{"formula": "spinel magnesium gallate", "sg": "Fd-3m", "case": "neutral Mg_Ga center, 28-atom cell, μi = μi(pure element)", "xc": "DFT-PBE", "E_form [eV]": 0.5}
{"formula": "Ga5InN6", "sg": "P3m1", "case": "neutral V_N center (site 1 of 6), 36-atom cell, μi = μi(pure element)", "xc": "DFT-PBE", "E_form [eV]": 3.4}
{"formula": "CNi8O", "sg": "P4/mmm", "case": "neutral V_O center, 40-atom cell, μi = μi(pure element)", "xc": "DFT-PBEsol", "E_form [eV]": 0.6}
{"formula": "chromite (FeCr2O4)", "case": "neutral Li_i center, 28-atom cell, μi = μi(pure element)", "xc": "r2SCAN+rVV10", "remark": "doubtful: it includes the strain energy of another functional's geometry", "E_form [eV]": 0.5}
{"formula": "N2OZr2", "sg": "P21/m", "case": "neutral V_Zr center (4-fold site), 40-atom cell, μi = μi(pure element)", "xc": "DFT-PBE", "remark": "doubtful", "E_form [eV]": 10.7}
{"formula": "LaYAl2O6", "sg": "R32", "case": "neutral Al vacancy, 40-atom cell, from the pure elements", "xc": "DFT (r2SCAN)", "E_form [eV]": 12.8}
{"formula": "Ni2Pd", "sg": "P-3m1", "case": "neutral V_Pd center, Ni-rich environment, 27 atoms per supercell", "xc": "DFT (LDA)", "remark": "doubtful: it includes the strain energy of another functional's geometry", "E_form [eV]": 2.2}
{"formula": "Mg2GeSiO6", "sg": "R3", "case": "neutral Si-on-Mg antisite (site 2 of 2), 40-atom cell, from the pure elements", "xc": "revPBE+D3(BJ)", "remark": "doubtful: it includes the strain energy of another functional's geometry", "E_form [eV]": 6.1}
{"formula": "MgO3Zn2", "sg": "P31m", "case": "neutral V_O center (next to 4 Zn), 36-atom cell, μi = μi(pure element)", "xc": "MACE-MPA-0 (machine-learned potential)", "E_form [eV]": 4.4}
{"formula": "NiSeTe", "sg": "P3m1", "case": "neutral V_Se center, 27-atom cell, μi = μi(pure element)", "xc": "optB88-vdW", "remark": "doubtful: it includes the strain energy of another functional's geometry", "E_form [eV]": 1.1}
{"formula": "FeSi-type RuSi", "sg": "P213", "case": "neutral Ru vacancy, 32-atom cell, Si-rich", "xc": "optB86b-vdW", "remark": "doubtful: it includes the strain energy of another functional's geometry", "E_form [eV]": 0.2}
{"formula": "AlBi2O6Sc", "sg": "R3", "case": "neutral V_O center (next to 1 Al), 30-atom cell, μi = μi(pure element)", "xc": "DFT-PBE", "remark": "doubtful: it includes the strain energy of another functional's geometry", "E_form [eV]": 4.4}
{"formula": "MgS4SeZn4", "sg": "Cm", "case": "neutral V_S center (site 3 of 4), 30-atom cell, μi = μi(pure element)", "xc": "SevenNet-0+D3(BJ) (machine-learned potential)", "E_form [eV]": 4.2}
{"formula": "BiBr2Cl2Li", "sg": "Cmmm", "case": "neutral V_Li center, 24-atom cell, μi = μi(pure element)", "xc": "revPBE+D3(BJ)", "remark": "doubtful", "E_form [eV]": 4.3}
{"formula": "Ga3Pt2", "sg": "P-3m1", "case": "neutral V_Ga center (11-fold site), Pt-rich environment, 30 atoms per supercell", "xc": "PET-OMat-S (machine-learned potential)", "E_form [eV]": 0.2}
{"formula": "Ge3Si3N8", "sg": "C2", "case": "neutral N vacancy (site 3 of 4), 28-atom cell, from the pure elements", "xc": "DFT-PBEsol", "remark": "doubtful: it includes the strain energy of another functional's geometry", "E_form [eV]": 4.2}